- Al2Ga2N2PAs [Amm2, orthorhombic], 1 + 1 superlattice: r2SCAN+rVV10 589 nm reflectivity 23.75 %, real part of the complex refractive index at 589 nm 2.877, extinction coefficient at 589 nm 0.245, extinction coefficient at 193 nm 2.423
- TaPt2Ni intermetallic [I4/mmm, tetragonal]: DFT-PBEsol 589 nm reflectivity 54.92 %, real part of the complex refractive index at 589 nm 5.300, extinction coefficient at 589 nm 2.708, real part of the complex refractive index at 193 nm 1.315, extinction coefficient at 193 nm 2.186
- Nb5Pd intermetallic [P4/mmm, tetragonal]: OFR2 589 nm reflectivity 65.23 %, real part of the complex refractive index at 589 nm 2.863, extinction coefficient at 589 nm 4.244, real part of the complex refractive index at 193 nm 0.817, extinction coefficient at 193 nm 2.731
- Sr2MnZnO2Se2 [P3m1]: DFT-r2SCAN 589 nm reflectivity 16.48 %, real part of the complex refractive index at 589 nm 2.367, extinction coefficient at 589 nm 0.029, real part of the complex refractive index at 193 nm 2.303, extinction coefficient at 193 nm 1.347